[DFT-HSE06] interstitial-type Si defect near the boundary of a SiO2 layer on Si3N4, 2.3 Å into amorphous Si3N4 from interface 1, bonded to 2 N at charge +2 and to 1 N + 3 Si at charge -2 (remark: one site in one model; the defect moves or rebonds away from this site): net spin moment (charge state -2) = 0.00 μB, length of the Si atom's shortest bond, to N (charge state -2) = 1.717 Å, intrinsic atomic orbital (IAO) charge of the Si atom (charge state -2) = 0.29 e
[DFT-HSE06] V_N near the Si3N4/GaN interface on the polar faces of GaN, depth 1.8 Å in a-Si3N4 from interface 2 with the N face (000-1) of GaN, site with 3 Si neighbours (remark: one site in one model): net spin moment (charge state -1) = 0.00 μB, shortest distance across the vacancy, Si-Si (charge state -1) = 2.44 Å
[DFT-HSE06] interstitial H near the interfaces of Hf0.5Zr0.5O2 over SiO2 on Si(001), interface 2 (first one between SiO2 and Hf0.5Zr0.5O2), 2.1 Å into a-SiO2, bonded to 1 O (charge +1) or 1 Hf (charge -1) (remark: one site in one model): net spin moment (charge state -1) = 0.00 μB, length of the H atom's shortest bond, to Hf (charge state -1) = 1.820 Å, intrinsic atomic orbital (IAO) charge of the H atom (charge state -1) = -0.28 e
[DFT-HSE06] nitrogen on the oxygen site near the interface of a-SiO2 on a-InGaZnO4, 3.0 Å deep in the a-InGaZnO4 layer measured from interface 1, bonded to 1 Ga, 1 In and 2 Zn (remark: one site in one model; its depth differs with its charge): net spin moment (charge state +3) = 0.00 μB, length of the N atom's shortest bond, to O (charge state +3) = 1.414 Å, intrinsic atomic orbital (IAO) charge of the N atom (charge state +3) = -0.17 e
[rev-vdW-DF2 on r2SCAN+rVV10 geometries] single N atom on free-standing monolayer 1H-MoS2 with two S vacancies, one per face, as close together as possible, at its landing spot on the sheet: net spin moment = 1 μB
[DFT-HSE06] O vacancy with 2 added F atoms near the amorphous Al2O3/amorphous SiO2 interface, d_int = 1.7 Å (in a-SiO2, from interface #1) (remark: one site in one model): net spin moment (charge state 0) = 0.00 μB
[rev-vdW-DF2 on r2SCAN+rVV10 geometries] one NO molecule on freestanding O-doped porous graphene (pore of one missing six-atom ring, 6 substitutional O atoms at the rim), permeation TS: net spin moment = 1 μB
[DFT-HSE06] V_P close to the coherent In0.5Ga0.5As/InP(001) heterointerface, In0.5Ga0.5As strained to InP, in InP, 8.2 Å from interface 1, bonded to 4 In atoms (remark: one site in one model): net spin moment (charge state -1) = 0.00 μB, shortest distance across the vacancy, In-In (charge state -1) = 3.08 Å
[DFT-HSE06] an O vacancy with added 2 H near the interface of amorphous La2O3 on amorphous SiO2, 1.8 Å into the amorphous La2O3 from interface 1 (remark: one site in one model): net spin moment (charge state +2) = 0.00 μB
[DFT-HSE06] O vacancy near the amorphous La2O3/amorphous HfO2 interface, d = 2.3 Å from interface 1 into a-La2O3, local coordination 4 × La (remark: one site in one model): net spin moment (charge state +1) = 1 μB, shortest distance across the vacancy, La-La (charge state +1) = 3.62 Å, largest Hirshfeld spin of one atom, on La (charge state +1) = 0.19 μB
[DFT-HSE06] W on Ga's site with added H near the interface of amorphous HfO2 on amorphous InGaZnO4, 1.4 Å into the amorphous InGaZnO4 from interface 1 (remark: one site in one model): net spin moment (charge state +1) = 1 μB, largest Hirshfeld spin of one atom, on W (charge state +1) = 0.76 μB
[DFT-HSE06] interstitial H atom near the interface of a HfO2 layer on Ge(001), interface 2 (lower (001) face of Ge, against HfO2), 2.3 Å into the Ge, coordinated by 2 Ge in charge state +1 and by 1 Ge in charge state -1 (remark: one site in one model): net spin moment (charge state +1) = 0.00 μB, length of the H atom's shortest bond, to Ge (charge state +1) = 1.642 Å, intrinsic atomic orbital (IAO) charge of the H atom (charge state +1) = -0.09 e
[DFT-HSE06] B_Si + H near the Si4O5N2/Si(001) interface, 3.5 Å on the silicon side of interface no. 1 (remark: one site in one model): net spin moment (charge state -1) = 1 μB, largest Hirshfeld spin of one atom, on Si (charge state -1) = 0.30 μB
[DFT-HSE06] Ga vacancy near the Al2O3/In0.5Ga0.5As(110) interface, at 1.0 Å into In0.5Ga0.5As off interface 1, the In0.5Ga0.5As (110) upper face bordering Al2O3, with bonds to 3 As and 1 O (remark: one site in one model): net spin moment (charge state -3) = 0.00 μB, shortest distance across the vacancy, O-As (charge state -3) = 3.12 Å
[DFT-HSE06] near-interface oxygen interstitial in SiO2/4H-SiC(1-100), in 4H-SiC at 1.8 Å from interface 2, charge-dependent bonding: 1 C + 1 Si (+2), 3 Si (-2) (remark: one site in one model; the defect moves or rebonds away from this site): net spin moment (charge state 0) = 0.00 μB, length of the O atom's shortest bond, to Si (charge state 0) = 1.600 Å, intrinsic atomic orbital (IAO) charge of the O atom (charge state 0) = -0.89 e
[DFT-HSE06] V_Ga close to the coherent Al0.5Ga0.5N/GaN(0001) heterointerface, Al0.5Ga0.5N strained to GaN, distance 1.6 Å into the Al0.5Ga0.5N from interface 1, Ga-face GaN(0001) against Al0.5Ga0.5N, site coordinated by 4 N (remark: one site in one model): net spin moment (charge state -1) = 2 μB, shortest distance across the vacancy, N-N (charge state -1) = 3.42 Å, largest Hirshfeld spin of one atom, on N (charge state -1) = 0.72 μB